Computed values

MS0 predicts that the (100) surface of AgCuAl2Se4 (space group I-42m) (11.2 Å thick) has a conduction band minimum below the vacuum level of 4.80 eV.
PBEsol+D3(BJ) gives the point defect B_Si in Ba2SiSe4 (space group Ama2) (1 of 4 replaced) a net spin magnetization integrated over the cell of 1 μB and a maximum local spin moment of 0.134 μB.